Simulation summary

[r2SCAN] Zn2In2NbN5 (Cmc21): enthalpy of formation = -0.17 eV atom⁻¹
[r2SCAN] MnFe5B3 (P4/mbm): enthalpy of formation = -0.24 eV atom⁻¹
[r2SCAN] ZrO2 (C2/m): enthalpy of formation = -3.60 eV atom⁻¹; vs experiment: ZrO2 (phase not stated): formation enthalpy = -258.2 kcal/mol, or -3.732 eV/atom (298 K)
[r2SCAN] Be4BP (I-4): enthalpy of formation = 0.50 eV atom⁻¹
[r2SCAN] Al6B (R-3): enthalpy of formation = 0.17 eV atom⁻¹
[r2SCAN] AgZn5C3 (Pmc2_1): enthalpy of formation = 0.01 eV atom⁻¹
[r2SCAN] Mn2Co3Ga3 (Fmmm): enthalpy of formation = -0.17 eV atom⁻¹
[r2SCAN+rVV10] GaHF4 (P2_1/c): enthalpy of formation = -2.51 eV atom⁻¹